compound	space group	case	functional	remark	result
wakefieldite (yttrium orthovanadate)	-	Vac_V center	r2SCAN with HSE06 band edges	further charges may be stable	number of unpaired electrons per defect of charge +3 0.00; number of unpaired electrons per defect of charge +2 1; number of unpaired electrons per defect of charge +1 0.00; number of unpaired electrons per defect of charge -1 0.00; number of unpaired electrons per defect of charge -3 0.00; number of unpaired electrons per defect of charge -5 0.00
NH₄Y(C₂O₄)(SO₄)·H₂O	P2₁/c, no. 14	V_H center, 4e site (0.03, 0.59, 0.26)	r2SCAN+rVV10 with HSE06 band edges	-	number of unpaired electrons per defect of charge +1 0.00; number of unpaired electrons per defect of charge 0 1; number of unpaired electrons per defect of charge -1 0.00
α-tin(II) sulfide	-	In_Sn center	r2SCAN+rVV10 with HSE06 band edges	-	number of unpaired electrons per defect of charge +1 0.00; number of unpaired electrons per defect of charge 0 1; number of unpaired electrons per defect of charge -1 0.00
beta-Ga2Se3	Cc	Fe on Ga's site, site 4a at 0.03 0.25 0.5	r2SCAN with HSE06 band edges	-	number of unpaired electrons per defect of charge 0 5; number of unpaired electrons per defect of charge -1 4
cotunnite HfO2	Pnma	N on O's site, site 4c at 0.48 0.25 0.84	r2SCAN with HSE06 band edges	further charges may be stable	number of unpaired electrons per defect of charge +3 0.00; number of unpaired electrons per defect of charge +2 1; number of unpaired electrons per defect of charge +1 0.00; number of unpaired electrons per defect of charge 0 1; number of unpaired electrons per defect of charge -1 0.00
boron subphosphide	R-3m, no. 166	Se_P center	r2SCAN with HSE06 band edges	further charges may be stable	number of unpaired electrons per defect of charge +1 0.00; number of unpaired electrons per defect of charge 0 1
YSO	P2₁/c, no. 14	C_O center, 4e site (0.29, 0.07, 0.34)	r2SCAN with HSE06 band edges	-	number of unpaired electrons per defect of charge -2 0.00
AgCuHgSiSe₄	I-4, no. 82	V_Si center	r2SCAN with HSE06 band edges	further charges may be stable	number of unpaired electrons per defect of charge +2 0.00; number of unpaired electrons per defect of charge 0 0.00; number of unpaired electrons per defect of charge -2 2